Simulation summary

LDA predicts that a (110)-oriented RuIrO4 surface (space group I4_1md) (6.7 Å film) has a vacuum work function of 5.91 eV. LDA+SOC gives a slab cut parallel to the (001) plane of Ta2W3 (about 8 Å thick ({100} on the underlying cubic axes)) a vacuum work function of 4.36 eV.